Simulation summary

PET-MAD-S 1.6 (machine-learned potential) gives Ag2ScF5 (Immm, #71) (remark: without LO-TO splitting) a highest zone-center phonon of 516 cm⁻¹.
r²SCAN gives Ga4PAs2Sb (I-4, #82) an electron effective mass of 0.06 electron masses.
PBEsol+DMFT gives NbRu5 (P-62m, #189) a theoretical band gap of 0.00 eV.
LDA gives Cr3Si (Fm-3m, #225) (uniaxial strain ε = +1.6% along [001]) (remark: doubtful) an energy relative to the unstrained cell of 1.303 meV/atom and a uniaxial stress, positive in tension of 2.279 GPa.